Calculated properties

Task: estimate the SevenNet-l3i5 (machine-learned potential) result for rhombohedral Zn$_{5}$SSe$_{3}$Te in R3m, no. 160.
Answer: bulk modulus B 56 GPa

Task: estimate the PBEsol result for tetragonal HfGeN$_{2}$O in I4mm, no. 107.
Answer: bulk modulus B 149 GPa

Q: What does PBEsol give for hexagonal Ni$_{3}$In$_{2}$Au in P6/mmm, no. 191?
A: The bulk modulus B is 128 GPa.

Q: What does SevenNet-0 (machine-learned potential) give for orthorhombic MnPt$_{5}$ in Cmmm, no. 65?
A: The bulk modulus B is 204 GPa.